According to vdW-DF-cx, Mg3GeO4 (space group Cm) has a calculated direct band gap of 2.337 eV.
According to GGA-PBEsol, cubic Au3Mg (space group #221) has a bulk modulus B of 135 GPa.